Computed values

We ran DFT-PBE on a substitutional tin impurity at the indium site in ordered ScIn0.5Al0.5O3 in R3, no. 146 (1 in 4) and found that its lattice parameter a is 5.300 angstrom, its length of lattice vector c is 14.21 angstrom, its ⟨d⟩ from the doped site to its 6 NNs is 2.289 angstrom and its relative variation of the volume per atom is 0.877 %.